Calculated properties

r2SCAN+rVV10 run on (101) face of α-cristobalite (SiO2) bearing 4.9 single silanols (≡Si–OH) per square nanometre, reaction O-GaMe2* + NH2 → O-GaMe(CH2)* + NH3 (hydrogen abstraction by a radical; following O-H* + GaMe3 → O-GaMe2* + CH4; the grafted Ga is bonded to one O and one OH of the surface), cell area 1.63 nm² (remark: no other adsorption site was searched) finished: zero-point energy correction to the adsorption energy before reaction = 0.09 eV
r2SCAN+rVV10 run on Si(100)(2×1)-H, one H atop each dimer atom, etch step (*Si)2(*SiH)Si(OH) + H2O2(g) → (*Si)2Si(OH)2 + *SiH(OH) (H2O2 breaking the Si-Si dimer bond), 1.18 nm² supercell finished: zero-point correction to the adsorption energy before reaction = 0.07 eV, change in zero-point energy from the separated reactants to the product = 0.07 eV